Simulation summary

1. Ru diffusion along the Σ5 (310)[001] symmetric tilt grain boundary in fcc Cu: GGA-PBEsol (remark: the same calculation in r2SCAN missed its lab check; may depend on the cell's width) total activation energy for diffusion along [1-30] 1.83 eV, minimum activation energy over directions, referenced to bulk diffusion -1.20 eV, Q_gb,min − Q_bulk + E_seg -1.44 eV
2. oxygen vacancy with incorporated nitrogen near the interface between amorphous Al2O3 and the amorphous InGaZnO4 beneath it, in the amorphous Al2O3, 5.1 Å away from interface 2: HISS (remark: one site in one model; the defect moves or rebonds away from this site; a nearby site is lower; a lower state of another sort isn't counted; includes a wider rearrangement of the stack; an unsure charge correction; the same calculation in HSE06 missed its lab check) +5/+4 trap level above the valence band edge of amorphous InGaZnO4 1.73 eV, +4/0 trap level above the valence band edge of amorphous InGaZnO4 2.80 eV